Simulation summary

With HSE06, we obtain for Zn-site Si paired with Zn-site Sn (Si_{Zn}–Sn_{Zn}) in wurtzite ZnO (space group P6₃mc, no. 186) a net magnetic moment of the defect with charge +2 of 0 μ_B.
Calculations on a (110)-oriented Cu₄ZrSc₃ surface (space group P4/mmm, no. 123) (Cu4ZrSc3 termination above Cu4ZrSc3) with r2SCAN yield an isotropic part of the surface stress tensor (positive for tension) of 1.5 N/m.
With r2SCAN, we obtain for a (100)-oriented Li₂Na₂B₂O₅ surface (space group Cmcm, no. 63) (Li2Na2B2O5 termination above Li2Na2B2O5, from the bulk band edges) an ionisation energy of 5.83 eV.
With HSE06, we obtain for a missing O atom (V_{O}) in SnZn₂O₄ (space group Cmmm, no. 65) (Wyckoff position 4j (0, 0.28, 0.5)) (remark: further charges may be stable) a (2+/0) level relative to the valence band maximum of 1.87 eV and a (2+/0) level's depth below the conduction band minimum of 0.61 eV.
With HSE06, we obtain for the (10-17) surface of SnSe2 (space group R-3m) (ending in Se over Sn, from the bulk band edges) an electron affinity (EA) of 5.47 eV. Experimentally, SnSe2 (P-3m1) has an electron affinity of 5.18 eV (n-type).
Calculations on Na-site Mg (Mg_{Na}) in PtNa₂Se₂ (space group Cmc2₁, no. 36) (4a (0, 0.06, 0), allowed μi giving the lowest defect ΔHf) with r2SCAN with HSE06 band edges yield a defect formation energy E^f for a mid-gap Fermi level of 0.89 eV.
With PBE0, we obtain for In-site Zr paired with a missing In atom (Zr_{In}–V_{In}) in cubic In₂O₃ (remark: the host may rearrange around Zr_In–v_In(+1)) an association energy for (Zr_{In}-V_{In})¹⁺ formed from Zr_{In}¹⁺ + V_{In}⁰ (energy released on pairing) of 0.53 eV.
Calculations on S-site N paired with a missing W atom (N_{S}–V_{W}) in 2H-WS₂ (space group P6₃/mmc, no. 194) with r2SCAN (remark: N_S–v_W(-3) may not be converged) yield a (2-/3-) level relative to the valence band maximum of 1.04 eV.
With r2SCAN, we obtain for a (11-20)-oriented ScBiO₃ surface (space group R3c, no. 161) (O termination above O and O, from the bulk band edges) an ionisation energy of 6.61 eV.
With r2SCAN+rVV10, we obtain for a dilute Ba impurity in In₄As₃Se (space group I-42m, no. 121) (remark: it replaces In; with a chemical potential of -0.58 eV for the replaced atom) a solution energy referenced to the solute's elemental chemical potential of -2.52 eV.
With r2SCAN, we obtain for a (110)-oriented cubic Laves phase Cr₂Hf surface (HfCr termination above Cr) a work function Φ of 3.99 eV.
With HSE06, we obtain for a (001)-oriented Sn₂BeMgAs₄ surface (space group I-4, no. 82) (a half layer of As termination above MgSn, from the bulk band edges) an ionisation energy of 5.39 eV.